## gas-phase reaction WH(CH3)5 + H2 → WH2(CH3)4 + CH4
transition-state theory with Eckart tunneling on ωB97M-V//ωB97X-D3(BJ) results
remark: this method missed its lab check on rates
log10 of the high-pressure-limit rate constant (cm³ molecule⁻¹ s⁻¹) at 100 °C: -17.2
log10 of the high-pressure-limit rate constant (cm³ molecule⁻¹ s⁻¹) at 200 °C: -16.2
log10 of the high-pressure-limit rate constant (cm³ molecule⁻¹ s⁻¹) at 300 °C: -15.6
log10 of the high-pressure-limit rate constant (cm³ molecule⁻¹ s⁻¹) at 400 °C: -15.1

## the gas-phase protolysis ReCl5 + H2O2 → Re(OOH)Cl4 + HCl
transition-state theory with Eckart tunneling on ωB97M-V//ωB97X-D3(BJ) results
remark: this method missed its lab check on rates; strong spin-orbit coupling is left out
log10 of the high-pressure-limit rate constant (cm³ molecule⁻¹ s⁻¹) at 100 °C: -16.5
log10 of the high-pressure-limit rate constant (cm³ molecule⁻¹ s⁻¹) at 200 °C: -16.0
log10 of the high-pressure-limit rate constant (cm³ molecule⁻¹ s⁻¹) at 300 °C: -15.7
log10 of the high-pressure-limit rate constant (cm³ molecule⁻¹ s⁻¹) at 400 °C: -15.4

## gas-phase reaction PtHCl(CO)2 + H2 → PtH2(CO)2 + HCl
transition-state theory with Eckart tunneling on CCSD(T)//ωB97X-D3(BJ) results
remark: the same calculation in ωB97M-V missed its lab check on rates; its basis overbinds saddles with such heavy atoms, so the barrier is probably too low
log10 of the high-pressure-limit rate constant (cm³ molecule⁻¹ s⁻¹) at 100 °C: -29.9
log10 of the high-pressure-limit rate constant (cm³ molecule⁻¹ s⁻¹) at 200 °C: -26.1
log10 of the high-pressure-limit rate constant (cm³ molecule⁻¹ s⁻¹) at 300 °C: -23.7
log10 of the high-pressure-limit rate constant (cm³ molecule⁻¹ s⁻¹) at 400 °C: -21.9

## gas-phase reaction ReCl5 + CH3OH → Re(CH3O)Cl4 + HCl
transition-state theory with Eckart tunneling on PBE0-D3(BJ)//ωB97X-D3(BJ) results
remark: the same calculation in ωB97M-V missed its lab check on rates; strong spin-orbit coupling is left out
log10 of the high-pressure-limit rate constant (cm³ molecule⁻¹ s⁻¹) at 100 °C: -14.3
log10 of the high-pressure-limit rate constant (cm³ molecule⁻¹ s⁻¹) at 200 °C: -14.2
log10 of the high-pressure-limit rate constant (cm³ molecule⁻¹ s⁻¹) at 300 °C: -14.1
log10 of the high-pressure-limit rate constant (cm³ molecule⁻¹ s⁻¹) at 400 °C: -14.0

## bimolecular gas-phase abstraction step GeH3 + RhCl(CO)2 → GeH3Cl + Rh(CO)2
transition-state theory with Eckart tunneling on r2SCAN-D4//ωB97X-D3(BJ) results
remark: not checked against measurements; in ωB97M-V at 300 °C it's limited by collisions, so only an upper bound; overstated, as the saddle lies below the reactants
log10 of the high-pressure-limit rate constant (cm³ molecule⁻¹ s⁻¹) at 100 °C: -9.8
log10 of the high-pressure-limit rate constant (cm³ molecule⁻¹ s⁻¹) at 200 °C: -9.8
log10 of the high-pressure-limit rate constant (cm³ molecule⁻¹ s⁻¹) at 300 °C: -9.8
log10 of the high-pressure-limit rate constant (cm³ molecule⁻¹ s⁻¹) at 400 °C: -9.8

## gas-phase reaction (C5H5)Rh(CH2CHCHCH2) + HCl → Rh(CH2CHCHCH2)Cl + cyclopentadiene
transition-state theory with Eckart tunneling on ωB97M-V//ωB97X-D3(BJ) results
remark: this method missed its lab check on rates; part of the path wasn't followed, so the barrier may be higher
log10 of the high-pressure-limit rate constant (cm³ molecule⁻¹ s⁻¹) at 100 °C: -28.0
log10 of the high-pressure-limit rate constant (cm³ molecule⁻¹ s⁻¹) at 200 °C: -24.9
log10 of the high-pressure-limit rate constant (cm³ molecule⁻¹ s⁻¹) at 300 °C: -22.8
log10 of the high-pressure-limit rate constant (cm³ molecule⁻¹ s⁻¹) at 400 °C: -21.3

## gas-phase reaction Si(CH3)4 + CH3OH → Si(CH3)3(OCH3) + CH4
transition-state theory with Eckart tunneling on r2SCAN-D4//ωB97X-D3(BJ) results
remark: the same calculation in ωB97M-V missed its lab check on rates
log10 of the high-pressure-limit rate constant (cm³ molecule⁻¹ s⁻¹) at 100 °C: -38.5
log10 of the high-pressure-limit rate constant (cm³ molecule⁻¹ s⁻¹) at 200 °C: -33.3
log10 of the high-pressure-limit rate constant (cm³ molecule⁻¹ s⁻¹) at 300 °C: -29.8
log10 of the high-pressure-limit rate constant (cm³ molecule⁻¹ s⁻¹) at 400 °C: -27.4

## gas-phase reaction RuCp2 + Si(OH)(OSiH3)3 → RuCp(OH) + Si(OSiH3)3(cyclo[CHCHCHCHCH]), second reactant: a molecular model of a lone silanol; surface modeled: silica
transition-state theory with Eckart tunneling on r2SCAN-D4//ωB97X-D3(BJ) results
remark: not checked against measurements; another of the model's groups binds in the highest saddle, which may lie too low
log10 of the high-pressure-limit rate constant (cm³ molecule⁻¹ s⁻¹) at 100 °C: -56.0
log10 of the high-pressure-limit rate constant (cm³ molecule⁻¹ s⁻¹) at 200 °C: -46.2
log10 of the high-pressure-limit rate constant (cm³ molecule⁻¹ s⁻¹) at 300 °C: -40.8
log10 of the high-pressure-limit rate constant (cm³ molecule⁻¹ s⁻¹) at 400 °C: -37.2

## the gas-phase ligand exchange NiCl2 + GeH4 → NiHCl + GeH3Cl
transition-state theory with Eckart tunneling on ωB97M-V//ωB97X-D3(BJ) results
remark: not checked against measurements
log10 of the high-pressure-limit rate constant (cm³ molecule⁻¹ s⁻¹) at 100 °C: -21.6
log10 of the high-pressure-limit rate constant (cm³ molecule⁻¹ s⁻¹) at 200 °C: -19.5
log10 of the high-pressure-limit rate constant (cm³ molecule⁻¹ s⁻¹) at 300 °C: -18.1
log10 of the high-pressure-limit rate constant (cm³ molecule⁻¹ s⁻¹) at 400 °C: -17.1

## the gas-phase protolysis SiH(CH3)3 + CH3C(O)OH → Si(CH3)3(OC(CH3)(O)) + H2
transition-state theory with Eckart tunneling on ωB97M-V//ωB97X-D3(BJ) results
remark: this method missed its lab check on rates
log10 of the high-pressure-limit rate constant (cm³ molecule⁻¹ s⁻¹) at 100 °C: -30.0
log10 of the high-pressure-limit rate constant (cm³ molecule⁻¹ s⁻¹) at 200 °C: -26.8
log10 of the high-pressure-limit rate constant (cm³ molecule⁻¹ s⁻¹) at 300 °C: -24.7
log10 of the high-pressure-limit rate constant (cm³ molecule⁻¹ s⁻¹) at 400 °C: -23.1

## the gas-phase ligand exchange SnH3Cl + AlH3 → SnH4 + AlH2Cl
transition-state theory with Eckart tunneling on r2SCAN-D4//ωB97X-D3(BJ) results
remark: not checked against measurements; overstated, as the saddle lies below the reactants
log10 of the high-pressure-limit rate constant (cm³ molecule⁻¹ s⁻¹) at 100 °C: -9.4
log10 of the high-pressure-limit rate constant (cm³ molecule⁻¹ s⁻¹) at 200 °C: -9.3
log10 of the high-pressure-limit rate constant (cm³ molecule⁻¹ s⁻¹) at 300 °C: -9.3
log10 of the high-pressure-limit rate constant (cm³ molecule⁻¹ s⁻¹) at 400 °C: -9.4

## gas-phase abstraction Nb((CH3)3CN)(N(CH3)2)3 + OH → Nb(CH3C(CH2)(CH3)N)(N(CH3)2)3 + H2O
transition-state theory with Eckart tunneling on PW6B95-D3(BJ)//ωB97X-D3(BJ) results
remark: not checked against measurements; overstated, as the saddle lies below the reactants; the pair may be trapped as a complex
log10 of the high-pressure-limit rate constant (cm³ molecule⁻¹ s⁻¹) at 100 °C: -11.3
log10 of the high-pressure-limit rate constant (cm³ molecule⁻¹ s⁻¹) at 200 °C: -11.7
log10 of the high-pressure-limit rate constant (cm³ molecule⁻¹ s⁻¹) at 300 °C: -11.9
log10 of the high-pressure-limit rate constant (cm³ molecule⁻¹ s⁻¹) at 400 °C: -12.0

## gas-phase reaction SiCl4 + CH3SH → SiCl3SCH3 + HCl
transition-state theory with Eckart tunneling on r2SCAN-D4//ωB97X-D3(BJ) results
remark: the same calculation in ωB97M-V missed its lab check on rates
log10 of the high-pressure-limit rate constant (cm³ molecule⁻¹ s⁻¹) at 100 °C: -29.7
log10 of the high-pressure-limit rate constant (cm³ molecule⁻¹ s⁻¹) at 200 °C: -26.3
log10 of the high-pressure-limit rate constant (cm³ molecule⁻¹ s⁻¹) at 300 °C: -24.1
log10 of the high-pressure-limit rate constant (cm³ molecule⁻¹ s⁻¹) at 400 °C: -22.6

## the gas-phase ligand exchange Ti(C2H5)Cl3 + Zn(C2H5)2 → Ti(C2H5)2Cl2 + Zn(C2H5)Cl
transition-state theory with Eckart tunneling on PBE0-D3(BJ)//ωB97X-D3(BJ) results
remark: not checked against measurements; a lower saddle may exist; overstated, as the saddle lies below the reactants
log10 of the high-pressure-limit rate constant (cm³ molecule⁻¹ s⁻¹) at 100 °C: -16.9
log10 of the high-pressure-limit rate constant (cm³ molecule⁻¹ s⁻¹) at 200 °C: -16.9
log10 of the high-pressure-limit rate constant (cm³ molecule⁻¹ s⁻¹) at 300 °C: -16.8
log10 of the high-pressure-limit rate constant (cm³ molecule⁻¹ s⁻¹) at 400 °C: -16.8

## the gas-phase abstraction Ti(CH3CH(CH3)O)4 + H → Ti(CH3CH(CH2)O)(CH3CH(CH3)O)3 + H2
transition-state theory with Eckart tunneling on PW6B95-D3(BJ)//ωB97X-D3(BJ) results
remark: not checked against measurements
log10 of the high-pressure-limit rate constant (cm³ molecule⁻¹ s⁻¹) at 100 °C: -15.1
log10 of the high-pressure-limit rate constant (cm³ molecule⁻¹ s⁻¹) at 200 °C: -14.2
log10 of the high-pressure-limit rate constant (cm³ molecule⁻¹ s⁻¹) at 300 °C: -13.6
log10 of the high-pressure-limit rate constant (cm³ molecule⁻¹ s⁻¹) at 400 °C: -13.1

## gas-phase protolysis RuCp2 + CH3SH → Ru(CH3S)Cp + CpH
transition-state theory with Eckart tunneling on ωB97M-V//ωB97X-D3(BJ) results
remark: this method missed its lab check on rates; part of the path wasn't followed, so the barrier may be higher
log10 of the high-pressure-limit rate constant (cm³ molecule⁻¹ s⁻¹) at 100 °C: -39.1
log10 of the high-pressure-limit rate constant (cm³ molecule⁻¹ s⁻¹) at 200 °C: -33.7
log10 of the high-pressure-limit rate constant (cm³ molecule⁻¹ s⁻¹) at 300 °C: -30.1
log10 of the high-pressure-limit rate constant (cm³ molecule⁻¹ s⁻¹) at 400 °C: -27.6

## bimolecular gas-phase abstraction step NH2 + Al(CH3)2Cl → NH3 + Al(CH2)(CH3)Cl
transition-state theory with Eckart tunneling on ωB97M-V//ωB97X-D3(BJ) results
remark: overstated, as the saddle lies below the reactants
log10 of the high-pressure-limit rate constant (cm³ molecule⁻¹ s⁻¹) at 100 °C: -10.0
log10 of the high-pressure-limit rate constant (cm³ molecule⁻¹ s⁻¹) at 200 °C: -10.6
log10 of the high-pressure-limit rate constant (cm³ molecule⁻¹ s⁻¹) at 300 °C: -11.0
log10 of the high-pressure-limit rate constant (cm³ molecule⁻¹ s⁻¹) at 400 °C: -11.3

## gas-phase protolysis MoCp2Cl2 + HCl → MoCpCl3 + CpH
transition-state theory with Eckart tunneling on ωB97M-V//ωB97X-D3(BJ) results
remark: this method missed its lab check on rates; part of the path wasn't followed, so the barrier may be higher; needs a change of spin, so may be far slower; another path, which needs no crossing of spins, may set the rate
log10 of the high-pressure rate constant k_∞ (cm³ molecule⁻¹ s⁻¹) on the triplet potential energy surface at T = 100 °C: -31.0
log10 of the high-pressure rate constant k_∞ (cm³ molecule⁻¹ s⁻¹) on the triplet potential energy surface at T = 200 °C: -27.2
log10 of the high-pressure rate constant k_∞ (cm³ molecule⁻¹ s⁻¹) on the triplet potential energy surface at T = 300 °C: -24.6
log10 of the high-pressure rate constant k_∞ (cm³ molecule⁻¹ s⁻¹) on the triplet potential energy surface at T = 400 °C: -22.8

## gas-phase ligand exchange Ti(N(CH3)2)2Cl2 + Si2H6 → TiH(N(CH3)2)2Cl + SiH3SiH2Cl
transition-state theory with Eckart tunneling on PW6B95-D3(BJ)//ωB97X-D3(BJ) results
remark: not checked against measurements
log10 of the high-pressure-limit rate constant (cm³ molecule⁻¹ s⁻¹) at 100 °C: -30.6
log10 of the high-pressure-limit rate constant (cm³ molecule⁻¹ s⁻¹) at 200 °C: -27.4
log10 of the high-pressure-limit rate constant (cm³ molecule⁻¹ s⁻¹) at 300 °C: -25.3
log10 of the high-pressure-limit rate constant (cm³ molecule⁻¹ s⁻¹) at 400 °C: -23.7

## the gas-phase protolysis W(NH2)2Cl4 + NH3 → W(NH2)3Cl3 + HCl
transition-state theory with Eckart tunneling on CCSD(T)//ωB97X-D3(BJ) results
remark: the same calculation in ωB97M-V missed its lab check on rates; its basis overbinds saddles with such heavy atoms, so the barrier is probably too low
log10 of the high-pressure-limit rate constant (cm³ molecule⁻¹ s⁻¹) at 100 °C: -18.4
log10 of the high-pressure-limit rate constant (cm³ molecule⁻¹ s⁻¹) at 200 °C: -17.4
log10 of the high-pressure-limit rate constant (cm³ molecule⁻¹ s⁻¹) at 300 °C: -16.7
log10 of the high-pressure-limit rate constant (cm³ molecule⁻¹ s⁻¹) at 400 °C: -16.2

## bimolecular gas-phase abstraction step SiCl3 + YCl3 → SiCl4 + YCl2
transition-state theory with Eckart tunneling on r2SCAN-D4//ωB97X-D3(BJ) results
remark: not checked against measurements; in ωB97M-V at 300 °C it's limited by the products' separation, so only an upper bound; overstated, as the saddle lies below the reactants
log10 of the high-pressure-limit rate constant (cm³ molecule⁻¹ s⁻¹) at 100 °C: -20.3
log10 of the high-pressure-limit rate constant (cm³ molecule⁻¹ s⁻¹) at 200 °C: -18.2
log10 of the high-pressure-limit rate constant (cm³ molecule⁻¹ s⁻¹) at 300 °C: -16.7
log10 of the high-pressure-limit rate constant (cm³ molecule⁻¹ s⁻¹) at 400 °C: -15.7

## gas-phase reaction Al(C2H5)2(OH) + H2O → Al(C2H5)(OH)2 + C2H6
transition-state theory with Eckart tunneling on PW6B95-D3(BJ)//ωB97X-D3(BJ) results
remark: the same calculation in ωB97M-V missed its lab check on rates; overstated, as the saddle lies below the reactants
log10 of the high-pressure-limit rate constant (cm³ molecule⁻¹ s⁻¹) at 100 °C: -12.9
log10 of the high-pressure-limit rate constant (cm³ molecule⁻¹ s⁻¹) at 200 °C: -13.0
log10 of the high-pressure-limit rate constant (cm³ molecule⁻¹ s⁻¹) at 300 °C: -13.1
log10 of the high-pressure-limit rate constant (cm³ molecule⁻¹ s⁻¹) at 400 °C: -13.1

## gas-phase reaction Al(CH3)2Cl + H2O2 → Al(CH3)(OOH)Cl + CH4
transition-state theory with Eckart tunneling on r2SCAN-D4//ωB97X-D3(BJ) results
remark: the same calculation in ωB97M-V missed its lab check on rates
log10 of the high-pressure-limit rate constant (cm³ molecule⁻¹ s⁻¹) at 100 °C: -11.4
log10 of the high-pressure-limit rate constant (cm³ molecule⁻¹ s⁻¹) at 200 °C: -12.0
log10 of the high-pressure-limit rate constant (cm³ molecule⁻¹ s⁻¹) at 300 °C: -12.3
log10 of the high-pressure-limit rate constant (cm³ molecule⁻¹ s⁻¹) at 400 °C: -12.5

## gas-phase hydride-for-chloride exchange Cp2WH2 + SiCl4 → Cp2WHCl + SiHCl3
transition-state theory with Eckart tunneling on PW6B95-D3(BJ)//ωB97X-D3(BJ) results
remark: not checked against measurements
log10 of the high-pressure-limit rate constant (cm³ molecule⁻¹ s⁻¹) at 100 °C: -33.9
log10 of the high-pressure-limit rate constant (cm³ molecule⁻¹ s⁻¹) at 200 °C: -29.9
log10 of the high-pressure-limit rate constant (cm³ molecule⁻¹ s⁻¹) at 300 °C: -27.3
log10 of the high-pressure-limit rate constant (cm³ molecule⁻¹ s⁻¹) at 400 °C: -25.5